Simulation summary

Ga2AlAsTe3 (space group No. 8)
functional: r2SCAN+rVV10
density: 5.21 g/cm³
decomposition energy (negative if stable): 23 meV atom⁻¹
cohesive energy (E_coh): 3.34 eV/atom

TiV2O4 (space group P-1)
functional: r2SCAN+U
bulk modulus: 166 GPa

Mg2GeSiN4 (space group I-42m), (211) surface
functional: r2SCAN
remark: may be polar
specific surface energy: 2.35 J m⁻²

Ba2AgInP2F2 (space group P-4m2)
functional: HSE06
ΔEf: -1.91 eV/atom

Ti3Ru intermetallic (space group No. 71)
functional: r2SCAN
V/N: 15.7 Å^3/atom

lanthanum platinum silicide (LaPtSi) (space group No. 109)
functional: r2SCAN
density: 9.02 g/cm³
decomposition energy (negative if stable): -62 meV atom⁻¹
cohesive energy (E_coh): 6.01 eV/atom
N(EF): 0.63 per eV per atom

NbAu intermetallic (space group No. 129), (110) surface plane
functional: r2SCAN
specific surface energy: 1.66 J m⁻²

β-K2SO4-type caesium selenate
functional: r2SCAN
bulk modulus: 25 GPa

rubidium indium telluride (RbInTe) (space group No. 62)
functional: HSE06
theoretical Eg^dir: 1.63 eV
theoretical band gap in the presence of spin-orbit coupling: 1.28 eV

Hf2ZrC2 (space group R-3m), compare: mixture
functional: PBEsol
PBEsol equilibrium volume: 14.82 Å^3/atom
formation energy calculated with the PBEsol functional: -0.809 eV/atom

LaPd3S4 (space group Pm-3n)
functional: r2SCAN
density: 6.28 g/cm³
decomposition energy (negative if stable): -40 meV atom⁻¹
cohesive energy (E_coh): 4.63 eV/atom
N(EF): 0.44 per eV per atom

Cd2MnI6 (space group P-31m)
functional: r2SCAN+U+rVV10
V/N: 35.3 Å^3/atom